We ran SCAN on GaVO4 [C2/m, #12] (remark: doubtful) and found that its me* is 1.80 m₀. We ran LDA on PNO2F6 [C2/m, #12] (at 2 GPa) (remark: doubtful) and found that its me* is 9.18 m₀. We ran r2SCAN on Ca3Mg2Cu2P4 [P-3m1, #164] and found that its me* is 0.54 m₀. We ran r2SCAN on GaScO3 [Cmcm, #63] and found that its me* is 1.24 m₀. We ran HSE06 on Ba3Ga3Si2SbO14 [P321, #150] and found that its me* is 0.44 m₀. We ran PBEsol on alpha-BaZrP2O8 [C2/m] (remark: doubtful) and found that its me* is 1.55 m₀. We ran LMBJ on CsBaTeF [P4/nmm] and found that its me* is 0.79 m₀. We ran r2SCAN on Ga2BPAs2 [Imm2, #44] (+2% biaxial strain in the (001) plane) and found that its me* is 0.29 m₀. Experimentally, unstrained ZnTe (F-43m) has an electron mass of 0.12 m_e (average weighted mass). We ran r2SCAN on ZnTe (+2.25% shear strain between [110] and [001]) and found that its me* is 0.11 m₀. When Ba2ScBiSn2O9 [Cmmm] is calculated with r2SCAN, the me* is 0.59 m₀. When NaPb4Ta3O12 [Im-3m, #229] is calculated with PBEsol, the me* is 0.26 m₀. We ran r2SCAN on SrPbNb4O12 [P2/m] (on the lattice of BaSrNb4O12) and found that its me* is 0.95 m₀.